Calculated properties

monoclinic K2PuSbTe4 in P2/m by r2SCAN+rVV10 -> electron mass (along b) 6.2 m_e, electron mass (at 2° from a) 6.5 m_e, electron mass (at 2° from the normal to the ab plane) 48 m_e
tetragonal RbLiSe in P4/nmm by r2SCAN+rVV10 -> electron mass (in the ab plane) 0.31 m_e, electron mass (along c) 0.26 m_e
LiCuCO3 in Ibca by r2SCAN meta-GGA -> electron mass (along c) 1.0 m_e, electron mass (along b) 3.4 m_e, electron mass (along a) 6.8 m_e
monoclinic Tl3TbEr2Te6 in C2/m by r2SCAN+rVV10 -> electron mass (along a) 0.38 m_e, electron mass (along b) 0.38 m_e, electron mass (normal to the ab plane) 4.1 m_e
triclinic Fe11Ti5O24 in P1 by r2SCAN+U -> electron mass (at 5° from [01−1]) 18 m_e, electron mass (at 20° from the normal to the bc plane) 40 m_e
triclinic CsPH in P1 by r2SCAN+rVV10 -> electron mass (at 2° from a) 0.44 m_e, electron mass (at 19° from [01−1]) 0.56 m_e, electron mass (at 18° from [1−1−1]) 0.74 m_e
orthorhombic NaBaVO4 in Cmcm by r2SCAN meta-GGA -> electron mass (along a) 1.4 m_e, electron mass (along c) 2.6 m_e, electron mass (along b) 2.9 m_e
monoclinic Li3BO3 in P21/c by r2SCAN meta-GGA -> electron mass (along a) 0.53 m_e, electron mass (along b) 0.86 m_e, electron mass (normal to the ab plane) 0.90 m_e
monoclinic Ga2Te2Se in Cc by r2SCAN+rVV10 -> electron mass (at 17° from the normal to the ab plane) 0.21 m_e, electron mass (at 17° from a) 0.24 m_e, electron mass (along b) 0.34 m_e
Rb2NaCrI6 in C2/m by r2SCAN+U+rVV10 -> electron mass (along b) 2.8 m_e, electron mass (normal to the bc plane) 37 m_e
monoclinic La2NiInO6 in P21/c by r2SCAN+U -> electron mass (along b) 0.74 m_e, electron mass (at 14° from a) 3.6 m_e, electron mass (at 14° from the normal to the ab plane) 11 m_e
fluoro-tremolite Ca2Mg5Si8O22F2 by r2SCAN meta-GGA -> electron mass (at 8° from the normal to the ab plane) 0.46 m_e, electron mass (along b) 0.48 m_e, electron mass (at 8° from a) 0.51 m_e
monoclinic BaSc4Si5O17 in P21/m by r2SCAN meta-GGA -> electron mass (at 6° from a) 2.7 m_e, electron mass (at 6° from the normal to the ab plane) 5.3 m_e
triclinic C6H12N2O4Pd in P-1 by r2SCAN+rVV10 -> electron mass (along c) 5.7 m_e, electron mass (at 26° from a) 20 m_e
monoclinic ZrP2O7 in P21/c by r2SCAN meta-GGA -> electron mass (at 9° from a) 1.3 m_e, electron mass (at 9° from the normal to the ab plane) 2.4 m_e, electron mass (along b) 3.2 m_e
Ca2ZnP2 in Cmc21 by r2SCAN meta-GGA -> electron mass (along a) 0.17 m_e, electron mass (along c) 0.93 m_e, electron mass (along b) 1.2 m_e